Simulation summary

We ran DFT (PBEsol) on ScPt (Pm-3m) (on the lattice of ScCu) and found that its mean distance to the nearest neighbour is 2.779 Å and its mean distance from the Pt site to its 8 nearest neighbours is 2.779 Å. When ordered Ge0.25Si0.75 (P-4m2, No. 115) (shear strain of +4.5% between the [110] and [001] directions) is calculated with DFT (PBEsol), the mean distance to the nearest neighbour is 2.356 Å, the shortest distance from Si to its first shell of neighbours is 2.347 Å and the longest distance from Si to its first shell of neighbours is 2.415 Å. When ordered In0.5Al0.5N (R3m, No. 160) (using the GaAlN2 cell parameters) is calculated with DFT (PBEsol), the mean distance to the nearest neighbour is 1.872 Å and the mean distance from the In site to its 4 nearest neighbours is 2.003 Å. When ordered Mg0.5Zn0.5O (R3m, No. 160) (+2.25% strain along the [11-20] axis, no transverse cell relaxation) is calculated with DFT (PBEsol), the mean distance to the nearest neighbour is 1.980 Å, the shortest distance from Zn to its first shell of neighbours is 1.978 Å and the longest distance from Zn to its first shell of neighbours is 2.000 Å. We ran DFT (PBEsol) on GeSiC2 (R3m) (+3% biaxial strain in the (0001) plane, other dimensions held) and found that its mean distance to the nearest neighbour is 1.791 Å, its shortest distance from Si to its first shell of neighbours is 1.978 Å and its longest distance from Si to its first shell of neighbours is 1.978 Å. We ran DFT (PBEsol) on In2AlAs3 (Imm2, No. 44) (using the In2AlP3 cell parameters) and found that its mean distance to the nearest neighbour is 2.427 Å and its mean distance from the As site to its 4 nearest neighbours is 2.486 Å. We ran DFT (PBEsol) on GaP (F-43m) (on the lattice of GaAs) and found that its mean distance to the nearest neighbour is 2.451 Å and its mean distance from the P site to its 4 nearest neighbours is 2.451 Å. We ran DFT (r2SCAN) on TlSe-type TlInTe2 (I4/mcm) (on the lattice of TlInSe2) and found that its mean distance to the nearest neighbour is 2.950 Å and its mean distance from the Te site to its 2 nearest neighbours is 2.787 Å. When silver (Fm-3m, No. 225) (+1.5% biaxial strain parallel to (001), zero out-of-plane strain) is calculated with DFT (PBEsol), the mean distance to the nearest neighbour is 2.888 Å, the shortest distance from Ag to its first shell of neighbours is 2.888 Å and the longest distance from Ag to its first shell of neighbours is 2.910 Å. We ran DFT (PBEsol) on LaAu2B2 (I4/mmm, No. 139) (using the LaCo2B2 cell parameters) and found that its mean distance to the nearest neighbour is 2.185 Å and its mean distance from the Au site to its 4 nearest neighbours is 2.454 Å. When LuPd2In (Fm-3m, No. 225) (using the ScPd2In cell parameters) is calculated with DFT (PBEsol), the mean distance to the nearest neighbour is 2.808 Å and the mean distance from the Lu site to its 8 nearest neighbours is 2.808 Å. When silver bromide (Fm-3m, No. 225) (using the AgCl cell parameters) is calculated with DFT (r2SCAN), the mean distance to the nearest neighbour is 2.770 Å and the mean distance from the Br site to its 6 nearest neighbours is 2.770 Å. When CaRu2P2 (I4/mmm, No. 139) (using the CaNi2P2 cell parameters) is calculated with DFT (PBEsol), the mean distance to the nearest neighbour is 2.400 Å and the mean distance from the Ru site to its 4 nearest neighbours is 2.261 Å. When Li2RhAl (F-43m, No. 216) (using the Li2RhGa cell parameters) is calculated with DFT (PBEsol), the mean distance to the nearest neighbour is 2.561 Å and the mean distance from the Al site to its 8 nearest neighbours is 2.561 Å. When B2AsSb (R3m, No. 160) (+1.5% strain along the [0001] axis, no transverse cell relaxation) is calculated with DFT (PBEsol), the mean distance to the nearest neighbour is 2.126 Å, the shortest distance from B to its first shell of neighbours is 2.072 Å and the longest distance from B to its first shell of neighbours is 2.299 Å. When α-MgH2 (P42/mnm) (+1% uniaxial strain along [110], other dimensions held) is calculated with DFT (PBEsol), the mean distance to the nearest neighbour is 1.935 Å, the shortest distance from Mg to its first shell of neighbours is 1.926 Å and the longest distance from Mg to its first shell of neighbours is 1.955 Å.